Computed values

crystal	symmetry	system	theory	result
Ba$_3$In$_4$O$_9$	R32, rhombohedral	-	DD-r2SCANH with spin-orbit coupling	excess of the least direct gap over the band gap by DD-r2SCANH 0.00 eV
V$_3$CS$_2$	R$\bar{3}$m, rhombohedral	-	PBEsol	formation energy -0.91 eV/atom
ScInHfS5	C2/c	-	r2SCAN+rVV10	volume 22.8 Å³/atom
SrGa$_2$Sn$_3$	Pnma, orthorhombic	-	r²SCAN	magnetic moment 0.00 μB/atom
RuNb$_2$O$_5$	Cm, monoclinic	-	r²SCAN	largest atomic moment 0.64 μB; magnetisation 0.00 T; size of the spin polarisation at Fermi level 8 %; lead of parallel spins over the best other order -5 meV per magnetic atom
Mg$_{12}$Ni$_3$O$_{16}$	I4/mmm, tetragonal	-	r2SCAN+U	formation energy -2.60 eV/atom
Ca$_5$Bi$_6$NiO$_{12}$Cl$_6$	Amm2, orthorhombic	no spin	r2SCAN+rVV10	volume 18.0 Å³/atom
Al(NO$_3$)$_2$F	P4$_1$, tetragonal	-	r2SCAN+rVV10	volume 12.2 Å³/atom
RuAl$_2$Sn$_4$	I4/mmm, tetragonal	-	r²SCAN	density 6.70 g/cm³; cohesive energy 3.96 eV/atom; states at Fermi level 0.378 per eV per atom
Ca3NbO5	Cmc21	-	r²SCAN	density 4.10 g/cm³; cohesive energy 6.06 eV/atom
BaZr$_3$O$_4$N$_2$	C2/m, monoclinic	-	r²SCAN	formation energy -2.81 eV/atom
TiNb$_2$Fe$_2$Co$_2$Zn	P$\bar{4}$m2, tetragonal	-	r²SCAN	largest atomic moment 1.68 μB; magnetisation 0.00 T; size of the spin polarisation at Fermi level 0.00 %; lead of parallel spins over the best other order -68 meV per magnetic atom